Q: What does r²SCAN give for CsAl₃Si₂F₁₈ (P3m1, trigonal)?
A: The magnetic moment per atom is 0.00 μB/atom.

Task: estimate the r²SCAN result for Pd16BeBi7 (P-1).
Answer: magnetic moment per atom 0.00 μB/atom

Task: estimate the r²SCAN result for Li₇Cd₅GaGe₃O₁₆ (P1, triclinic).
Answer: magnetic moment per atom 0.00 μB/atom

Task: estimate the r²SCAN result for ZnAl₃ (Pm-3m, cubic).
Answer: magnetic moment per atom 0.00 μB/atom

Task: estimate the r²SCAN result for Pt₂GeAsS₂ (P2₁, monoclinic).
Answer: magnetic moment per atom 0.00 μB/atom

Q: What does r²SCAN give for KSrSiTe₃ (C2/m, monoclinic)?
A: The magnetic moment per atom is 0.00 μB/atom.

Q: What does r²SCAN give for KSc21B24Sb6N6 (P-62m)?
A: The magnetic moment per atom is 0.00 μB/atom.

Task: estimate the r²SCAN result for Ca3Si8H (R-3m).
Answer: magnetic moment per atom 0.00 μB/atom

Task: estimate the r²SCAN result for W₅ReSi₁₂ (Cmme, orthorhombic).
Answer: magnetic moment per atom 0.00 μB/atom

Q: What does r2SCAN+rVV10 give for NiMnF₈ (I-4, tetragonal)?
A: The magnetic moment per atom is 0.00 μB/atom.

Task: estimate the GGA-PBEsol result for Y₄AlTe₃ (P2/c, monoclinic).
Answer: magnetic moment per atom 0.00 μB/atom

Q: What does PBE0 give for Y₇AlSi₈O₂₈ (P2, monoclinic)?
A: The magnetic moment per atom is 0.00 μB/atom.

Q: What does r²SCAN give for Hf₂Sb (C2/m, monoclinic)?
A: The magnetic moment per atom is 0.00 μB/atom.

Task: estimate the r²SCAN result for In₂SnS₄ (Pnma, orthorhombic).
Answer: magnetic moment per atom 0.00 μB/atom

Q: What does r²SCAN give for Pt₃In₃Ge₄ (Im-3m, cubic)?
A: The magnetic moment per atom is 0.00 μB/atom.

Q: What does r²SCAN give for BiNb₉O₂₅ (I-4, tetragonal)?
A: The magnetic moment per atom is 0.00 μB/atom.

Task: estimate the r²SCAN result for CsNdZnTe₃ (Cmcm, orthorhombic) (remark: 4f moments left out).
Answer: magnetic moment per atom 0.00 μB/atom

Task: estimate the r2SCAN+U+rVV10 result for CsCu₅O₃ (P-3m1, trigonal).
Answer: magnetic moment per atom 0.00 μB/atom

Task: estimate the r2SCAN+rVV10 result for Sr₄PdO₅ (I4/m, tetragonal).
Answer: magnetic moment per atom 0.00 μB/atom

Q: What does r2SCAN+rVV10 give for BTe (P6₃/mmc, hexagonal)?
A: The magnetic moment per atom is 0.00 μB/atom.

Q: What does r²SCAN give for cuspidine-type Pr₄Ga₂O₉ (remark: 4f moments left out)?
A: The magnetic moment per atom is 0.00 μB/atom.

Task: estimate the r²SCAN result for Hf₂AuC (P4/nmm, tetragonal).
Answer: magnetic moment per atom 0.00 μB/atom

Task: estimate the r²SCAN result for CsSc₆Fe₂Os₂Te₂ (P4/mmm, tetragonal) (remark: the magnetic order is undecided).
Answer: magnetic moment per atom 0.00 μB/atom

Q: What does r2SCAN+U give for CuMg₉O₁₀ (C2/m, monoclinic)?
A: The magnetic moment per atom is 0.00 μB/atom.

Task: estimate the r2SCAN+rVV10 result for Nb₂SbSe₂ (P2₁/m, monoclinic).
Answer: magnetic moment per atom 0.00 μB/atom

Task: estimate the r²SCAN result for MgPdCd₂ (I4/mmm, tetragonal).
Answer: magnetic moment per atom 0.00 μB/atom

Q: What does r²SCAN give for LaBe₃H₉ (P1, triclinic)?
A: The magnetic moment per atom is 0.00 μB/atom.

Task: estimate the r²SCAN result for MgScTa₂N₄ (P-3m1, trigonal).
Answer: magnetic moment per atom 0.00 μB/atom

Q: What does r²SCAN give for B1 CdS?
A: The magnetic moment per atom is 0.00 μB/atom.

Task: estimate the r²SCAN result for LaMoS3 (R-3).
Answer: magnetic moment per atom 0.00 μB/atom

Task: estimate the HSE result for BaSr3Cu12O16 (Immm) (remark: the magnetic order is undecided).
Answer: magnetic moment per atom 0.00 μB/atom

Task: estimate the r2SCAN+rVV10 result for CdIn₂As₂Te (P3m1, trigonal).
Answer: magnetic moment per atom 0.00 μB/atom